## Zr3Sn, (001) film, about 10 Å thick, with Pb for the outermost Sn
DFT (PBEsol) results
E_vac − E_F: 4.1 eV

## Cs₆P₂Se₅S (Cm)
DFT (PBEsol) results
calculated bandgap energy: 1.9 eV

## orthorhombic FeSi₂
LAK results
remark: doubtful: it includes the strain energy of another functional's geometry
ΔE_f: 0.0 eV/atom
measured: formation enthalpy = -19.4 kcal/mol (β-lebeauite, 298 K)

## AlSr₂GeP (010) (P2₁/m), 12.7 Å thick film
r2SCAN meta-GGA results
IP: 3.5 eV

## In₅AsSb₄ (I4̄)
MACE-MPA-0+D3(BJ) (machine-learned potential) results
C44: 26.08 GPa
VRH Poisson's ratio: 0.335
Vickers hardness (empirical model): 2.577 GPa
polycrystalline longitudinal sound velocity: 3.491 km s⁻¹
transverse wave speed c_T in a polycrystalline solid: 1.740 km s⁻¹
θ_D^el: 180.4 K

## Ta4IrCo (P4/mcc), (101) surface, 3.9 Å film
r2SCAN meta-GGA results
E_vac − E_F: 4.2 eV

## SnSe₃ (P2₁/m)
HSEsol results
calculated bandgap energy: 0.0 eV

## Rh₆MoGe (P4/mmm)
r2SCAN meta-GGA results
N(E) within ~0.4 eV of E_F: 0.649 states/eV per atom